amorphous multicomponent oxide with In, Ga and Zn cations in a mole ratio of 3:2:1, O atom (neighbours In at 2.04 Å (which has 5 O), In at 2.07 Å (4 O), In at 2.25 Å (4 O); 3.54 Å from the defect) at an O vacancy (charge 0; the missing O was bonded to 2 In and 1 Ga; nearest metals In at 1.8 Å, In at 2.3 Å, Ga at 2.6 Å, Ga at 3.0 Å and Ga at 3.3 Å) by r2SCAN with half a core hole (remark: such values missed their lab check; a learned potential made the glass; it may ionize in a larger cell) → defect-induced shift of the same atom's O K-edge onset -1.06 eV, O K-edge XAS centroid shift vs. the same atom in the defect-free structure -0.16 eV
low-density amorphous InGaZnO₄ (5.53 g/cm³), mean spectrum of 64 random O atoms, defect-free, 1 eV broadening, energy scale calibrated to ZnO's measured peak by r2SCAN with half a core hole (remark: not checked against measurements; a learned potential made the glass) → maximum cross section σ_max of the sole O K-edge absorption peak 0.95 Mb
anatase O₂Ti, vanadium-on-Ti substitution, net spin 1 μB at charge +2 and 0 μB at charge +1 by HISS + one-dimensional multiphonon theory with HSE06 coupling (remark: the same atoms are lower as another defect; the host also self-traps holes; such values missed their lab check badly, and real capture can be far faster) → σp (direct multiphonon, 300 K, q = +1) 1.6e-15 cm²
aniline adsorbed on hydroxylated α-Al2O3(1-102), with 4.1 terminal OH and 4.1 bridging OH per nm², coverage 0.82 per nm², intact by r2SCAN+rVV10 → net atoms-in-molecules (Bader) charge on the adsorbate 0.00 e, vacuum-level change caused by the adsorbate -0.33 eV